Computed values

## bixbyite In2O3 [Ia-3, #206], F–C defect pair (F_O–C_O), charge 0, spin 1/2, about C1 symmetry, nucleus: In with 5 O at 2.15 to 2.33 Å and 1 C at 2.21 Å, 2.21 Å from the atom with the most spin
HSE06 hybrid DFT results
remark: this charge is never the stable one
quadrupole coupling eQVzz/h of ¹¹⁵In: -165 MHz
field-gradient asymmetry η: 0.38
net spin on the atom (in its Voronoi cell): 0.014 electrons
net s spin on the atom (in its PAW sphere): 0.001 electrons
net p spin on the atom (in its PAW sphere): 0.009 electrons
net d spin on the atom (in its PAW sphere): 0.006 electrons